Simulation summary

one-shot HSE06 on r2SCAN+rVV10 orbitals and geometries predicts that an isolated slab with 6 metal-atom layers built from bulk P21/c HfO₂ in the (111) orientation (bare, 1 Si substituting Hf per 49 Å² of cell area, dopants in the first cation layer at the surface) (remark: the same calculation in r2SCAN+rVV10 missed its lab check) has a segregation energy relative to the film center (negative = favorable) of -1.871 eV per Si.